First-principles data

[PET-OMat-S (machine-learned potential)] GeIrMnRu [F-43m]: min. optical phonon freq. at Γ (imag. as negative) = 156.8 1/cm
[DFT (r2SCAN)] ordered Cd0.25Hg0.75Te [R3m]: mean atomic volume = 35 A^3/atom
[DFT (LDA)] Al2As6GaIn3 [Cm], V_{Al}^{0} defect (site 1 of 2), 36-atom simulation cell: largest atomic spin magnetic moment = 0.340 μB
[r2SCAN+D3(BJ)] Cl4NaOOs [C2/m]: density of electronic states g(E) within roughly 0.2 eV on either side of the Fermi level = 0.485 states/eV per atom